Computed values

- Ba₃Ga₃Zn₂ (Cmcm): r2SCAN maximum ρλ over the transport axes 54.4 ×10⁻¹⁶ Ω m²
- Sc3MnB7 (Cmcm): r2SCAN maximum ρλ over the transport axes 53.1 ×10⁻¹⁶ Ω m²
- GaMn₅Pd₆ (Immm): r2SCAN maximum ρλ over the transport axes 47.9 ×10⁻¹⁶ Ω m²
- CuNiTe2 (P-4m2): r2SCAN+rVV10 maximum ρλ over the transport axes 14.2 ×10⁻¹⁶ Ω m²
- As₃Cs₂Mo₃ (P-6m2): r2SCAN+rVV10 maximum ρλ over the transport axes 205 ×10⁻¹⁶ Ω m²
- Ba2ZnAl5 (Cmcm): r2SCAN maximum ρλ over the transport axes 40.6 ×10⁻¹⁶ Ω m², degree of spin polarization of the current -10 %
- Al₄CrFe₇ (P-3m1): r2SCAN maximum ρλ over the transport axes 65.4 ×10⁻¹⁶ Ω m²
- Co₂HfIr (P4/mmm): r2SCAN maximum ρλ over the transport axes 43.4 ×10⁻¹⁶ Ω m²
- GaNi₅Pt₆ (Immm): r2SCAN maximum ρλ over the transport axes 10.6 ×10⁻¹⁶ Ω m², degree of spin polarization of the current 57 %
- La2YCBi (P4/mmm): r2SCAN+rVV10 maximum ρλ over the transport axes 16.1 ×10⁻¹⁶ Ω m²
- Ag₄Ge₃InSr₂ (P-4m2): r2SCAN maximum ρλ over the transport axes 22.7 ×10⁻¹⁶ Ω m²
- Ca₃CuNi₈ (R-3m): r2SCAN maximum ρλ over the transport axes 21.2 ×10⁻¹⁶ Ω m², degree of spin polarization of the current 12 %
- NdNi₄Si (Cmmm): r2SCAN maximum ρλ over the transport axes 15.2 ×10⁻¹⁶ Ω m²
- Hf2Cr3Si (P63/mmc): r2SCAN maximum ρλ over the transport axes 22.6 ×10⁻¹⁶ Ω m²
- AlMnY (Imma): r2SCAN maximum ρλ over the transport axes 16.2 ×10⁻¹⁶ Ω m²
- Ga₃RuSr₂ (P6₃/mmc): r2SCAN maximum ρλ over the transport axes 21.5 ×10⁻¹⁶ Ω m²